Computed values

tetragonal SrRh$_{2}$P$_{2}$ in I4/mmm, r2SCAN structure | r²SCAN + Boltzmann transport with a constant mean free path (remark: not checked against measurements) | transverse orbital magnetoresistance Δρ/ρ (averaged over three axes, with field times mean free path at 100 T nm) 0.87 % | transverse orbital magnetoresistance Δρ/ρ (averaged over three axes, with field times mean free path at 1000 T nm) 32 % | longitudinal orbital magnetoresistance Δρ/ρ (averaged over three axes, with field times mean free path at 100 T nm) 0.27 % | longitudinal orbital magnetoresistance Δρ/ρ (averaged over three axes, with field times mean free path at 1000 T nm) 8.6 %
aqueous cleavage of the Si-Si bond of Si(AsH2)(SiH3)(OH)-SiH3 (a cluster model of silicon with arsenic) by HF2⁻, 3 further explicit waters, etchant at 1 mol/L, associative path | ωB97M-V/SMD//B3LYP-D4 (remark: this method missed its lab check) | electronic energy of the reactant complex relative to the separated reactants -43.5 kJ/mol | electronic energy of the first transition state relative to the separated reactants (Si-F forms) -11.8 kJ/mol | electronic energy of the first intermediate relative to the separated reactants (adduct) -34.3 kJ/mol | electronic energy of the second transition state relative to the separated reactants (Si-Si breaks) 6.9 kJ/mol | electronic energy of the second intermediate relative to the separated reactants (with the bond broken and a new group on the center) 9.1 kJ/mol | electronic energy of the third transition state relative to the separated reactants (3 H transfers) 12.0 kJ/mol
gaseous RhCp, name: (cyclopentadienyl)rhodium | ωB97M-V//ωB97X-D3(BJ) | C 2p share of the orbital emptied by vertical ionization 50 % | Rh 4d share of the orbital emptied by vertical ionization 48 % | root-mean-square radius of the orbital emptied by vertical ionization 1.8 Å
the aqueous cleavage of the Y-O bond of Y(OH)F(H2O)-OY(OH)2(H2O) (a cluster model of Y2O3) by water, 3 further explicit waters, in pure water, hydrolysis | r²SCAN-D4/SMD//B3LYP-D4 (remark: this method missed its lab check; includes the metal's uptake of water; the metal may hold too few waters; forms with a further bridge, which can be much lower, were left out) | Gibbs energy of the reactant complex relative to the separated reactants (25 °C) -78.2 kJ/mol | Gibbs energy of the transition state relative to the separated reactants (Y-O breaks, 25 °C) -39.8 kJ/mol | Gibbs energy of the product complex relative to the separated reactants (25 °C) -56.2 kJ/mol